Nb₄MoSi₃ (#15), neutral vacancy on the molybdenum sublattice, 32-atom cell
functional: r2SCAN+SOC
density of states within about 0.4 eV of the Fermi level: 0.571 states/eV per atom

Pd₇ZnAs₂Te₂ (#139), bismuth incorporated on the arsenic sublattice, 1 in 4
functional: r²SCAN
density of states within about 0.4 eV of the Fermi level: 0.394 states/eV per atom

Rh₂SnPb₃ (#42)
functional: r²SCAN
density of states within about 0.4 eV of the Fermi level: 0.505 states/eV per atom
energy of mixing from RhSn2 and RhPb2 in the I4/mcm structure: 15.02 meV/atom

Y2CdGe2 (P4/mbm), Sn substituting for Ge, 1 in 12
functional: HSE06
density of states within about 0.4 eV of the Fermi level: 0.241 states/eV per atom

Ti5Nb2Au (I4/mmm), neutral Ti vacancy (next to 2 Au, 4 Nb and 2 Ti), 32-atom cell
functional: TM
density of states within about 0.4 eV of the Fermi level: 1.389 states/eV per atom

La₇RuPt₄ (#8), cobalt incorporated on the platinum sublattice (site 4 of 4), 1 in 12
functional: r²SCAN
density of states within about 0.4 eV of the Fermi level: 0.716 states/eV per atom

purple gold (AuAl₂), lead incorporated on the aluminum sublattice, 1 in 16
functional: HSEsol
density of states within about 0.4 eV of the Fermi level: 0.246 states/eV per atom

Sc₅N₄ (#166), neutral vacancy on the scandium sublattice (site 3 of 3), 36-atom cell
functional: LDA
density of states within about 0.4 eV of the Fermi level: 0.248 states/eV per atom

Sr₂CaAg₂Al₇ (#12)
functional: HSE12s
density of states within about 0.4 eV of the Fermi level: 0.349 states/eV per atom

Pt₂Pd₁₃ (#2), neutral vacancy on the palladium sublattice (site 6 of 7), 30-atom cell
functional: HISS
density of states within about 0.4 eV of the Fermi level: 1.112 states/eV per atom

CuZr2Sb3 (P-4m2), As substituting for Sb (8-fold site), 1 in 12
functional: GGA-PBEsol
density of states within about 0.4 eV of the Fermi level: 0.566 states/eV per atom

PtAu3 (C2/m), neutral Pt vacancy, 32-atom cell
functional: HSE06
density of states within about 0.4 eV of the Fermi level: 0.217 states/eV per atom

CaCuAs (#187), neutral vacancy on the calcium sublattice, 24-atom cell
functional: TASK
density of states within about 0.4 eV of the Fermi level: 0.224 states/eV per atom

C11b Cr2Al (I4/mmm), Ni substituting for Cr, 1 in 18
functional: HSE06
density of states within about 0.4 eV of the Fermi level: 0.402 states/eV per atom

Ti₆PdBi (#200)
functional: r2SCAN+SOC
density of states within about 0.4 eV of the Fermi level: 1.019 states/eV per atom

Mo3Ni (Pm-3n), Ta substituting for Mo, 1 in 24
functional: r2SCAN+SOC
density of states within about 0.4 eV of the Fermi level: 1.064 states/eV per atom

Ca2Zn3 (P4/mbm), Na substituting for Ca, 1 in 12
functional: GGA-PBEsol
density of states within about 0.4 eV of the Fermi level: 0.559 states/eV per atom

TaPt₂Pd (#59)
functional: OFR2
density of states within about 0.4 eV of the Fermi level: 0.468 states/eV per atom

Au₉Cu₈Ag (#8), far pair
functional: r2SCAN-L
density of states within about 0.4 eV of the Fermi level: 0.304 states/eV per atom

Zr₅RuSb₃ (#193), neutral antisite ruthenium on the zirconium sublattice (7-fold site), 36-atom cell
functional: r2SCAN+SOC
density of states within about 0.4 eV of the Fermi level: 0.614 states/eV per atom

WCo₂Ni (#123)
functional: HISS
remark: doubtful: the average over energy may be far from the value at the Fermi level itself, and can even change the other way
density of states within about 0.4 eV of the Fermi level: 0.373 states/eV per atom

Y₄O (#221), neutral vacancy on the yttrium sublattice (12-fold site), 35-atom cell
functional: GGA-PBEsol
density of states within about 0.4 eV of the Fermi level: 1.067 states/eV per atom

PdNi₂Si₂ (#127)
functional: WC
density of states within about 0.4 eV of the Fermi level: 0.185 states/eV per atom

CaTi₃Bi₄ (#69), tungsten incorporated on the calcium sublattice, 1 in 4
functional: optB88-vdW
density of states within about 0.4 eV of the Fermi level: 0.590 states/eV per atom

CaCu₄Al₈ (#139)
functional: r²SCAN
density of states within about 0.4 eV of the Fermi level: 0.212 states/eV per atom

C15 LaRh2 (Fd-3m), Au substituting for Rh, 1 in 16
functional: optPBE-vdW
remark: doubtful: the average over energy may be far from the value at the Fermi level itself, and can even change the other way
density of states within about 0.4 eV of the Fermi level: 0.617 states/eV per atom

TiCu2Al (Fm-3m), Re substituting for Cu, 25% Re
functional: LDA
density of states within about 0.4 eV of the Fermi level: 0.555 states/eV per atom

La3PSe2 (C2/m), neutral Se vacancy (site 2 of 3), 36-atom cell
functional: r²SCAN
density of states within about 0.4 eV of the Fermi level: 0.491 states/eV per atom

BaLaBi (#139), neutral vacancy on the lanthanum sublattice, 30-atom cell
functional: r²SCAN
density of states within about 0.4 eV of the Fermi level: 0.975 states/eV per atom

BaSr₃Pd (#107)
functional: GGA-PBEsol
density of states within about 0.4 eV of the Fermi level: 0.773 states/eV per atom

Cr3Si-type Ti₃Pt, zinc incorporated on the platinum sublattice, 1 in 8
functional: rVV10
density of states within about 0.4 eV of the Fermi level: 1.248 states/eV per atom

Y₂Ni₃TlGe₄ (#115)
functional: r²SCAN
density of states within about 0.4 eV of the Fermi level: 0.363 states/eV per atom